Calculated properties

* Mo₃Nb₂Ti (space group Cmm2, orthorhombic): r2SCAN+SOC DOS within ~0.2 eV of EF 0.964 states/eV per atom
* AgBa₂Si (space group R3m, rhombohedral): BEEF-vdW DOS within ~0.2 eV of EF 0.618 states/eV per atom, ⟨vF⟩ 2.838 10⁵ m/s